With r2SCAN+rVV10, we obtain for AgTaO3 (space group R-3c) a D_calc of 9.32 g/cm³, a formation energy with respect to competing phases of -7 meV atom⁻¹ and a crystal binding energy relative to isolated atoms of 6.28 eV per atom. When AgTaO3 (perovskite type) is measured, the density is 9.244 g/cm³ (X-ray cell volume). Calculations on YIr2B2C (space group I4/mmm) with r²SCAN yield a D_calc of 11.22 g/cm³, a formation energy with respect to competing phases of 61 meV atom⁻¹, a crystal binding energy relative to isolated atoms of 7.03 eV per atom and a density of states at the Fermi level of 0.31 per eV per atom. Calculations on Bi2WO6 (space group Pca2_1) with r²SCAN yield a D_calc of 9.29 g/cm³ and a crystal binding energy relative to isolated atoms of 5.13 eV per atom. As measured, it has a density of 9.5 g/cm³. Calculations on SrGaSiH (space group P3m1) with r2SCAN+rVV10 with independent particles and r2SCAN+rVV10's gap, where absorption reaches 1 per μm (remark: by direct transitions alone, 0.79 eV above the indirect gap) yield an optical absorption edge taken at α = 1 μm⁻¹ of 1.43 eV. Calculations on Ti2NbIn (space group P4/mmm) with r²SCAN yield a volume of 18.2 A^3/atom. With GGA-PBE, we obtain for NaGeP (space group P63mc) a calculated smallest valence-to-conduction band separation at the same k-point of 0.96 eV. With r2SCAN+rVV10, we obtain for CaAl4O7 (space group R-3) a D_calc of 2.41 g/cm³, a formation energy with respect to competing phases of 296 meV atom⁻¹ and a crystal binding energy relative to isolated atoms of 6.18 eV per atom. As measured, CaAl4O7 (C2/c) has a density of 2.91 g/cm³ (printed as relative density). With r²SCAN, we obtain for LiHCl2 (space group Pmn2_1) a Debye-averaged speed of sound of 2.69 km s⁻¹, a maximum speed of sound in any direction of 4.61 km s⁻¹, a min. single-crystal sound speed (all directions) of 1.81 km s⁻¹, an acoustic impedance Z (polycrystal) of 7.8 MRayl and an amorphous limit of the lattice thermal conductivity at 300 K from the Cahill model of 0.71 W/(m·K).